DFT results

Ir2ZnGa(110) surface [P4/mmm], 12.7 Å thick film / HSE06 (remark: doubtful) / density of states within about 0.2 eV of the Fermi level 0.324 states/eV per atom